First-principles data

## Hf3Al3C5(0001) on a cubic CdSe(110) substrate
r2SCAN+rVV10 results
minimum atom–atom distance between film and substrate: 2.46 Å
interface dipole Δ: -1.60 eV

## HgIn(01-12) on a TbN(100) substrate
r2SCAN+rVV10 results
minimum atom–atom distance between film and substrate: 2.36 Å
interface dipole Δ: 1.22 eV

## Pnma TiSi(110) on I4/mcm Ba3SiO5(112)
r2SCAN+rVV10 results
minimum atom–atom distance between film and substrate: 1.88 Å
interface dipole Δ: 3.13 eV

## P-3m1 Ag2F(01-11) on Cmce FeSi2(110)
r2SCAN+rVV10 results
minimum atom–atom distance between film and substrate: 1.64 Å
interface dipole Δ: -0.401 eV

## NiMnSb(110) on a CuAlSe2(101) substrate
r2SCAN+rVV10 results
minimum atom–atom distance between film and substrate: 2.34 Å
interface dipole Δ: -0.203 eV

## R-3 Pd20Te7(11-20) on P42/nmc ZrO2(001)
r2SCAN+rVV10 results
minimum atom–atom distance between film and substrate: 2.17 Å
interface dipole Δ: 0.00530 eV

## Im-3m Fe(100) on Fd-3m MgAl2O4(100), fit 2
r2SCAN+rVV10 results
minimum atom–atom distance between film and substrate: 1.88 Å

## LaMg(100) on a LaOS(201) substrate
r2SCAN+rVV10 results
minimum atom–atom distance between film and substrate: 2.30 Å
interface dipole Δ: -0.0651 eV

## Ti(0001) on a Ca3BiN(110) substrate
r2SCAN+rVV10 results
minimum atom–atom distance between film and substrate: 1.86 Å
interface dipole Δ: 3.18 eV

## Ta(110) on a CaMg2As2(10-11) substrate
r2SCAN+rVV10 results
minimum atom–atom distance between film and substrate: 2.73 Å
interface dipole Δ: 2.56 eV

## LaSn3(111) on a Sr3V2O8(0001) substrate
r2SCAN+rVV10 results
minimum atom–atom distance between film and substrate: 2.38 Å
interface dipole Δ: 3.15 eV

## Ta5Si3(110) on a CuInTe2(110) substrate
r2SCAN+rVV10 results
minimum atom–atom distance between film and substrate: 2.28 Å
interface dipole Δ: -0.794 eV